First-principles data

compound & space group & method & result \\
\hline
CuCdAlS3 & C222, no. 21 & HSE & calculated smallest valence-to-conduction band separation at the same k-point 2.34 eV; calculated Eg^SOC 2.33 eV; volumetric mass density 3.99 g/cm^3; ΔE vs. competing phases 24 meV per atom \\
Ag2Zn(SCN)4 & C2/c, no. 15 & HSE & calculated smallest valence-to-conduction band separation at the same k-point 4.29 eV \\